DFT results

We ran GW (G0W0 from r²SCAN) on ThSe3 (P21/m) and found that its calculated band gap Eg is 2.56 eV.
When Nb2O3 (C2/c) is calculated with r2SCAN, the average interband dielectric loss factor ε″ over the 800–2500 nm band is 4.9.